First-principles data

DFT-r2SCAN predicts that an N dangling bond (backed by two Si) near the interface of Si3N4 on the polar faces of Al0.25Ga0.75N (4.8 Å into the amorphous Si3N4 from interface 2, the N face, (000-1), of Al0.25Ga0.75N against Si3N4, total charge 0, reaction: N-H → bare N + H on a nearby anion) (remark: one path at one site in one model; not checked against measurements) has an energy of the initial state relative to the neutral passivated site alone of 0.26 eV, an energy of the transition state relative to the neutral passivated site alone of 0.41 eV and an energy of the final state relative to the neutral passivated site alone of 0.07 eV.